Calculated properties

We ran transition-state theory on ωB97M-V//r2SCAN+rVV10 on the reaction HexSH → C6H13S* + H* (by S-H scission, opening one of the surface's Si-O bonds; HexSH = hexanethiol) on amorphous SiO2 surface with an OH density of 4.1 nm⁻² (cell footprint 1.45 nm², gas pressure set to 10 Pa) (remark: r2SCAN+rVV10 missed its lab check on sticking probabilities; a lower path may exist; one patch of a glass that a learned potential made; the product can fall back, so it assumes a further step that takes 1 s; the saddle covers only part of the step; the slab has a lower form; with estimated vibrations) and found that its log10 of the net rate per site in s⁻¹ at 150 °C, for this reaction in the absence of competing ones is -13.2, its log10 of the net rate per site in s⁻¹ at 250 °C, for this reaction in the absence of competing ones is -13.4, its log10 of the net rate per site in s⁻¹ at 350 °C, for this reaction in the absence of competing ones is -13.6 and its log10 of the net rate per site in s⁻¹ at 450 °C, for this reaction in the absence of competing ones is -13.7.